Calculated properties

[PBEsol] orthorhombic zinc monoantimonide, under uniaxial strain of -1% in the [100] direction: energy relative to the unstrained cell = 0.593 meV/atom, uniaxial stress, positive in tension = -0.796 GPa
[MACE-MPA-0+D3(BJ) (machine-learned potential)] Li4TeSeO8 (Amm2), (001) in-plane biaxial strain of -1.5%: energy relative to the unstrained cell = 1.563 meV/atom, mean in-plane stress, positive in tension = -1.521 GPa